## gas-phase formation of WH$_2$(O)Cl$_2$ and HCl from WH(O)Cl$_3$ and H$_2$ by protonolysis
PBE0-D3(BJ)//ωB97X-D3(BJ) (ωB97X-V for some structures) results
remark: the same calculation in ωB97M-V missed its lab check on activation energies
H(TS) − H(separated reactants) at 298 K on the singlet (S = 0) surface: 103.2 kJ/mol

## gaseous HfCl3I, name: trichloroiodohafnium
binary-encounter-Bethe (BEB) theory on G0W0 levels//ωB97X-D3(BJ) results
remark: not checked against measurements
maximum total ionisation cross section by electron impact: 19.1 Å²
electron energy E$_{max}$ at peak ionization cross section: 64 eV